{"formula": "MoO3(100) on top of Al2TiO5(010)", "xc": "r2SCAN+rVV10", "interface separation energy [J m-2]": 0.253, "shortest interatomic distance across the interface [angstrom]": 2.65, "interface dipole potential [eV]": 0.0138}
{"formula": "I-42d ZnCN2(110) on Cmcm Gd3NbO7(111)", "xc": "r2SCAN+rVV10 with HSE06 band edges", "remark": "4f levels left out", "valence band lineup (ZnCN2 measured from Gd3NbO7) [eV]": 0.522, "conduction band lineup (ZnCN2 measured from Gd3NbO7) [eV]": 1.18}
{"formula": "XeIF7(001) on top of HfO2(010) [Pbca]", "xc": "r2SCAN+rVV10", "interface separation energy [J m-2]": 0.234, "shortest interatomic distance across the interface [angstrom]": 2.34, "interface dipole potential [eV]": -0.833}
{"formula": "Ia-3 Ho2O3(110) on Fm-3m CaF2(110)", "xc": "r2SCAN+rVV10", "interface separation energy [J m-2]": 2.04, "shortest interatomic distance across the interface [angstrom]": 2.22, "interface dipole potential [eV]": 0.551}